When V_O near the SiO2/GaN interface on the polar faces of GaN (1.1 Å into the amorphous SiO2 from interface 2, the N face, (000-1), of GaN against SiO2, total charge 0, reaction: Si-Si + a free H atom → Si• + H-Si, or a bridge of H) is calculated with r2SCAN meta-GGA (remark: one path at one site in one model; not checked against measurements), the forward barrier is 0.47 eV, the reverse barrier is 1.66 eV and the reaction energy (final less initial state) is -1.19 eV.
We ran rev-vdW-DF2//r²SCAN+rVV10 on SiMe3Cl adsorbed on Ge(111), with one Cl on each top Ge atom (intact molecule, surface coverage 0.80 nm^-2) (remark: not checked against measurements) and found that its adsorption energy (negative if bound) is -0.29 eV.
When Zn-Hf co-doped h-BN-like AlN (8.33% Zn, 8.33% Hf of cation sites), constrained to be planar (pinned to the wurtzite polymorph's (0001) surface mesh, biaxial in-plane strain of +1%, cation disorder from a single Al40Zn4Hf4N48 SQS) is calculated with r²SCAN+rVV10 (remark: not checked against measurements), the energy relative to the wurtzite film is 290.7 meV per formula unit.
When a substitutional P impurity at the Si site complexed with a substitutional Mg impurity at the Si site in 4H-SiC (4H polytype, charge +1, spin 1, on the quasi-cubic site of Si and the quasi-cubic site of Si, about C1 symmetry, nucleus: C with 4 Si at 1.88 to 1.90 Å, 2.88 Å from the atom with the most spin) is calculated with r²SCAN on HSE06 geometries (remark: in a test radical the isotropic part was over 25% off the all-electron value), the isotropic ¹³C hyperfine coupling a is 8.47 MHz and the axial ¹³C hyperfine coupling b (A∥ = a + 2b) is 4.33 MHz.
When antipolar orthorhombic (Pbca) Hf0.5Zr0.5O2 with Mg on 3.12% of the cation sites and Ta on 6.25% of the cation sites (stress-free, one quasi-random Zr15Hf14Ta2MgO64 cell) is calculated with r2SCAN meta-GGA (remark: not checked against measurements), the theoretical band gap (counting any defect levels) is 4.15 eV.
We ran DD-PBE0 on HSE06 geometries on a vacant O site complexed with a substitutional Nb impurity at the Hf site in monoclinic HfO2 (charge -2, spin 1/2, on the O site with 4 Hf at a mean 2.20 Å, about C1 symmetry, nucleus: Hf with 6 O at 2.07 to 2.26 Å, 3.14 Å from the atom with the most spin) and found that its net spin on the atom (in its Voronoi cell) is 0.003 electrons.
When Zn_4 on unpassivated Si(100) p(2×2) (buckled-dimer reconstruction) (most stable structure that is 3D or stands on the surface) is calculated with r²SCAN+rVV10, the shortest Zn-Zn distance within the cluster is 2.39 Å, the shortest distance to a surface Si atom is 2.42 Å, the net Bader charge on the cluster is 0.60 e, the net Hirshfeld spin moment on the cluster is 0.0 μB and the adhesion energy against the free cluster frozen in this shape (positive if bound) is 5.76 eV.
We ran transition-state theory on HSE06-D3(BJ)//r²SCAN+rVV10 on the reaction Al-N-H* + AlCl3 → Al-N-AlCl2* + HCl (next cycle's ligand exchange; following N-H* + AlMe3 → N-AlMe2* + CH4 and then N-AlMe2* + NH3 → N-AlMe(NH2)* + CH4 and then N-AlMe(NH2)* + NH3 → N-Al(NH2)2* + CH4; the grafted Al is bonded to one N and two NH2 of the surface) on β-Si3N4(0001) (NH2: 6.0/nm², NH: 6.0/nm²) (A_cell = 1.50 nm²) (remark: r2SCAN+rVV10 missed its lab check on barriers; the products lie above the transition state) and found that its log10 of the rate constant of crossing the barrier in s⁻¹ (from the adsorbed state, 100 °C) is 1.6, its log10 of the rate constant of crossing the barrier in s⁻¹ (from the adsorbed state, 200 °C) is 3.8, its log10 of the rate constant of crossing the barrier in s⁻¹ (from the adsorbed state, 300 °C) is 5.3 and its log10 of the rate constant of crossing the barrier in s⁻¹ (from the adsorbed state, 400 °C) is 6.3.
When CH3CH(CH3)NH2* → CH3CH(CH3)NH* + H* on Al/Cu-terminated θ-CuAl2(101) is calculated with rev-vdW-DF2 (remark: this method missed its lab check), the activation barrier from the adsorbed reactant is 1.02 eV and the energy of the transition state relative to the gas-phase reactant is -0.16 eV.
When As substituting for Si at the coincidence interface of Si-terminated CoSi2(111) with bcc Ta(110) (one solute per 1.22 nm² of interface, lattice-matched at 5:8 surface cells with a 24.7° twist, mismatch strain of 0.5% and -1.5% taken up by Ta) is calculated with r2SCAN meta-GGA (remark: not checked against measurements; an idealized interface, with no sites tried inside the Ta; the conductor would break within itself first), the free-surface segregation energy from a substitutional site in bulk CoSi2 (negative if bound) (solute on the CoSi2 fracture surface) is -1.51 eV.
When the etch step *YF3 + HF(g) → *YF3-F + H (on 1 O), where F is shared with Y (HF splitting its H-F bond) on bixbyite Y2O3(111) with a fluorinated surface holding 9.3 F per nm² (A_cell = 1.94 nm²) is calculated with r²SCAN+rVV10 (remark: one edge is a state of the slab's back; the surface has many forms, and lower ones may exist), the theoretical gap of the thin slab with its surface states (before the step) is 3.57 eV, the theoretical gap of the thin slab with its surface states (at the transition state) is 3.57 eV and the theoretical gap of the thin slab with its surface states (with the products adsorbed) is 3.58 eV.
We ran LAK on r²SCAN geometries on an O atom (bonded to 2 In and 1 Ga; 3.33 Å from the defect) at an O vacancy holding two H (charge +2; as one H on metal and a hydroxyl; the missing O was bonded to 3 In and 1 Ga; nearest metals In at 2.0 Å, In at 2.2 Å, Ga at 2.4 Å, In at 2.8 Å and In at 3.8 Å) in amorphous In-Ga oxide (In:Ga = 1:1) (remark: such values missed their lab check; a learned potential made the glass) and found that its quadrupole coupling C_Q of ¹⁷O is 4.36 MHz.
We ran r²SCAN+rVV10//rev-vdW-DF2 on Si3H8* → SiH3SiH2SiH2* + H* over Ni-terminated δ-Ni2Si(100) (axes b < a < c) in the presence of 13.4 Si per nm² (slab cell with a surface area of 1.05 nm²) (remark: the same calculation in rev-vdW-DF2 missed its lab check on clean surfaces' barriers; the surface itself rearranges) and found that its activation barrier from the adsorbed reactant is 0.34 eV, its reverse activation barrier from the separately adsorbed products is 2.23 eV and its energy of the transition state relative to the gas-phase reactant is -0.25 eV.
When substitutional Sc in cubic C (Fd-3m) (charge 0, spin 1/2, about Cs symmetry, nucleus: Sc with 12 C at 1.86 to 2.64 Å, part of the defect, 1.86 Å from the atom with the most spin) is calculated with DD-PBE0 on HSE06 geometries, the net spin on the atom (in its Voronoi cell) is 0.124 electrons.
We ran r²SCAN molecular dynamics on the recoil ejection of Ni from the surface of bare Ni(111) slab (outermost Ni atom (9 Ni–Ni bonds to the surface) given a recoil energy of 6.479 eV along the outward normal, 0.62 nm² cell, 0 K, single trajectory) and found that its kinetic energy of the Ni along the normal (at 119.49 fs) is 0.73 eV and its kinetic energy of the Ni along the normal (at 159.71 fs) is 0.42 eV.
When gaseous Hf(vinyl)(OMe)3 (name: trimethoxo(vinyl)hafnium) is calculated with G0W0@ωB97X-D3(BJ)//ωB97X-D3(BJ) (remark: not checked against measurements), the binding energy of occupied level 13 (counted from the highest, with levels of like energy grouped) is 23.2 eV and the binding energy of occupied level 14 (counted from the highest, with levels of like energy grouped) is 30.1 eV.
When the reaction O(surface) + 1/2 S2(g) → S(surface) + 1/2 O2(g) on rearranged form of bare monoclinic ZrO2(001), after replacing 5.6 O per nm² by S (1.07 nm² slab cell) is calculated with HSE06//r²SCAN+rVV10 (remark: not checked against measurements; a rebuilt layer, which a real surface needn't reach), the mean reaction energy (from zero up to this coverage) is 1.66 eV.
We ran PBEsol ΔSCF on r²SCAN geometries on Al on Si's site next to a vacancy of O in HfSiO4 (I41/amd) (charge +1, atom: Hf with 7 O at 2.00 to 2.26 Å, 2.3 Å from the defect) (remark: such values missed their lab check, which had only other elements; the frozen core may make Hf's shifts 10 to 20% too large) and found that its core-level Hf 4f binding-energy shift (relative to the perfect crystal) is 0.58 eV.
We ran r²SCAN on HSE06 geometries on a substitutional Mn impurity at the Sn site in rutile SnO2 (charge +1, spin 2, about C2v symmetry, nucleus: O with 1 Mn at 1.85 Å and 2 Sn at 2.11 Å, 1.85 Å from the atom with the most spin) and found that its quadrupole coupling eQVzz/h of ¹⁷O is 6.42 MHz and its net spin on the atom (in its Voronoi cell) is 0.043 electrons.
We ran r2SCAN meta-GGA on Ni on B's site in cubic BAs (F-43m) (net spin 2 μB at charge -1 and 1 μB at charge -2) and found that its mass-weighted displacement ΔQ between the charge states (-1/-2) is 1.72 amu^½ Å and its largest displacement of an atom between the charge states (-1/-2) is 0.11 Å.
We ran r²SCAN ΔSCF on r²SCAN+rVV10 geometries on a surface O atom (bonded to 2 La, and to Al of the adsorbate; accepting an H bond from O; 0.4 Å below the adsorbate-free surface's top heavy atom) beside the adsorbed product of the step O-H* + O-AlMe2* → (O)2AlMe* + CH4 (earlier: AlMe3 monomer binds at O-H and loses Me as CH4) on hydroxyl-terminated hexagonal La2O3(0001) with a surface OH density of 10.0 nm⁻² (surface concentration Γ = 0.83 nm⁻²) (remark: its lab check passed, but had no case like this; one of several forms of this termination; the surface is metastable, as it has a lower form; the substrate's O line converged slowly; the product may have lower forms) and found that its initial-state part of the O 1s shift (relative to the substrate's own line) is -0.07 eV.
When the first transition state in the aqueous cleavage of the Zr-O bond of Zr(OH)3-OZr(OH)3 (a cluster model of ZrO2) by NH2OH (by its O) (3 further explicit waters, etchant at 1 mol/L, a path on which the metal first binds the new group; at this point: Zr-O forms and H transfer) is calculated with ωB97M-V/SMD//B3LYP-D4, the Zr-O Wiberg bond order (bond to the leaving group) is 0.51, the intrinsic atomic orbital charge on the central Zr is 1.77 e, the intrinsic atomic orbital charge on the leaving O is -0.83 e and the Zr-O Wiberg bond order (forming bond) is 0.07.
We ran HISS + transition-state theory with r²SCAN prefactors on hydrogen interstitial (H_i) in amorphous In-Zn oxide with In:Zn = 1:5 (150-atom cell, configuration 2) (remark: a learned potential made the glass; the activation energy is too high, to judge by measurements) and found that its log10 of the diffusivity's Arrhenius prefactor in cm²/s (charge +1, 100 to 400 °C) is -1.1.
We ran LAK on r²SCAN geometries on a Zn atom (bonded to 4 O at 1.97 to 2.15 Å) in amorphous In-Zn oxide (In:Zn = 1:1) (defect-free, quenched sample 6) (remark: such values missed their lab check; a learned potential made the glass) and found that its quadrupole coupling C_Q of ⁶⁷Zn is 22.1 MHz.
We ran LAK on r²SCAN geometries on an O atom (bonded to 2 In and 2 Zn; 2.94 Å from the defect) at interstitial H (charge -1; as H on metal; nearest metals Zn at 1.6 Å, Ga at 1.7 Å, Ga at 3.5 Å, In at 3.5 Å and In at 3.6 Å) in amorphous In-Ga-Zn-O (In:Ga:Zn = 1:1:2) (remark: such values missed their lab check; a learned potential made the glass; usually not the lowest form at this charge) and found that its quadrupole coupling C_Q of ¹⁷O is 1.43 MHz.
We ran r²SCAN+rVV10 on Si(OEt)4 adsorbed on fluorinated anatase TiO2(101), with 5.2 terminal F and 5.2 bridging F per nm² (intact molecule, surface coverage 0.86 nm^-2) (remark: the gap nearly closes, so it's sensitive to the cell and method) and found that its deformation energy of the surface is 0.01 eV, its deformation energy of the adsorbate is 0.04 eV, its interaction energy of the deformed adsorbate and surface is -0.66 eV and its nonlocal dispersion term of the adsorption energy is -0.53 eV.
We ran ωB97X-D3(BJ) on the protonolysis reaction GeH4(g) + H2O2(g) → GeH3OOH(g) + H2(g) and found that its activation entropy at 298 K and 1 bar (from separated reactants, singlet path) is -126.7 J/(mol K) and its zero-point contribution to the activation enthalpy (from separated reactants, singlet path) is -6.9 kJ/mol.
When Y-doped tetragonal (P42/nmc) HfO2 with Y on 12.5% of cation sites and compensating vacancies on 3.12% of O sites (+2% biaxial strain relative to the polar phase's (001) plane, lowest-energy orientation for this phase, one Hf28Y4O62 SQS cell) is calculated with GGA-PBEsol (remark: the same calculation in r2SCAN+rVV10 missed its lab check; the tetragonal cell is distorted, and is tetragonal only on average), the mean static permittivity (at fixed strain) is 23.5, the static permittivity normal to the film (at fixed strain, with its fourfold axis in the film's plane) is 24.6, the lowest principal static permittivity (at fixed strain) is 19.2, the middle principal static permittivity (at fixed strain) is 24.1 and the highest principal static permittivity (at fixed strain) is 27.2.
When an adsorbed titanium atom on freestanding single-layer WS2 (2H phase) under a biaxial tensile strain of 2% is calculated with dielectric-dependent range-separated hybrid r²SCAN, the most stable charge with Fermi level in mid gap is 0.00 e, the highest stable charge is 2 e and the lowest stable charge is 0.00 e.
We ran r2SCAN meta-GGA on an O atom (bonded to 2 Ga and 1 Zn; 2.75 Å from the defect) at an O vacancy holding one H (charge -1; as H on metal; the missing O was bonded to 1 Ga and 3 Zn; nearest metals Zn at 1.8 Å, Zn at 1.9 Å, Zn at 1.9 Å, Ga at 2.3 Å and Zn at 3.2 Å) in amorphous Ga-Zn oxide (Ga:Zn = 1:2) (remark: such values missed their lab check; a learned potential made the glass; metals trap two of the electrons, and in HSE06 such forms are almost never as stable as charge +1) and found that its quadrupole coupling C_Q of ¹⁷O is 5.39 MHz and its field-gradient asymmetry η is 0.84.
When the surface reaction Ta(NH2)I3(a) → Ta(NH)I3(a) + H(a) on the N termination of ε-TaN(10-11) is calculated with harmonic transition-state theory on rev-vdW-DF2 (remark: this method missed its lab check on barriers; a pose with a barely broken bond is lower; the barrier may be far too high, as the path may not begin at the reactant's lowest pose; no saddle was found on the path; further bonds break past the saddle), the log10 of the backward rate constant in s⁻¹ (300 °C, per site at unit coverages) is 6.4.
We ran ωB97M-V/SMD//B3LYP-D4 on the first intermediate in the aqueous cleavage of the Si-N bond of Si(OSiH3)(NH2)2-NHSiH3 (a cluster model of silicon oxynitride) by HF with HCl (3 further explicit waters, etchant at 1 mol/L, its parts already together, associative path; at this point: adduct) and found that its Si-N Wiberg bond order (bond to the leaving group) is 0.83, its intrinsic atomic orbital charge on the central Si is 1.83 e, its intrinsic atomic orbital charge on the leaving N is -1.17 e and its Si-F Wiberg bond order (new bond) is 0.49.